DFT results

[HSE06] In6AlP6As (space group P1), S substituting for P (site 4 of 6), 1 in 12 (remark: doubtful): substitution energy = 0.56 eV
[PBEsol] wadsleyite (Mg2SiO4) (space group Imma), Ni substituting for Mg (site 2 of 3), 1 in 16: net spin moment of the cell = 2 μB, largest spin moment on one atom = 1.563 μB
[r2SCAN+D3(BJ)-ATM] La1 Mg1 Ru1 (space group P31m), neutral Ru-site vacancy (next to 6 La and 3 Mg), 27-atom cell, from the pure elements: formation energy = -0.10 eV
[HSE06] La1 O6 Sc3 (space group R3), neutral Sc-site vacancy (site 1 of 3), 40-atom cell: calculated widest gap near the Fermi level = 3.637 eV, calculated gap between filled and empty levels = 2.020 eV, net spin moment of the cell = 3 μB, largest spin moment on one atom = 0.655 μB
[HSE06] Ga1 In1 P2 (space group R-3m), Cd incorporated on the In sublattice, 1 in 8: calculated widest gap near the Fermi level = 0.420 eV, calculated gap between filled and empty levels = 0.000 eV [measured: Ga1 In1 P2 (phase not stated): band gap 1.83 eV (p-type layer in tandem cell)]
[optB88-vdW] Ta5 Tl3 (space group Cmmm): density of states within about 0.4 eV of the Fermi level = 0.578 states/eV per atom
[rVV10] Bi3 In1 S6 (space group Cm), Se incorporated on the S sublattice (site 3 of 6), 1 in 18: substitution energy = 0.18 eV
[PBEsol] Eu1 Ge3 Pd1 (space group I4mm), (1 0 0) surface plane, 6.6 Å film: surface energy = 0.92 J/m2
[r2SCAN+SOC] Hf1 In2 Pd1 (space group P4/mmm), neutral antisite In on the Pd sublattice, 32-atom cell: density of states within about 0.4 eV of the Fermi level = 0.365 states/eV per atom
[r2SCAN+rVV10] Fe2PtNi4 (space group Cm), (010) surface, 5.1 Å film: density of states within about 0.2 eV of the Fermi level = 0.814 states/eV per atom, spin polarisation near the Fermi level = -60.26 %, largest spin moment on one atom = 3.396 μB
[PBEsol+DMFT] As1 La2 Ni2 P1 (space group P-6m2): largest lasting moment of a d shell in the paramagnet = 0.048 μB, largest instantaneous moment of a d shell = 0.993 μB
[r2SCAN+rVV10] Cu3 Ni1 O6 (space group Cmmm), Mn incorporated on the Cu sublattice (site 1 of 2), 1 in 9 (remark: doubtful: differences from other cells or methods may come from unequal k-meshes, smearings or other settings): largest spin moment on one atom = 3.204 μB
[r2SCAN+rVV10] MgZr2In5 (space group Pbam), Pb substituting for In (site 2 of 3), 1 in 20: density of states within about 0.4 eV of the Fermi level = 0.423 states/eV per atom
[HSE06+D3] TiSn3S8 (space group P2/m), sheet, 2 layers: electron affinity = 5.72 eV
[BLYP] Sr3Mg2 (space group P4/mmm) (remark: doubtful: it includes the strain energy of another functional's geometry): formation energy = -0.07 eV/atom
[r2SCAN] As1 In4 N1 P2 (space group Cm): volume = 23.5 Å³/atom